DFT results

PBEsol predicts that SrLi2Ga (R-3m) has a volume per atom of 23.9 A^3/atom.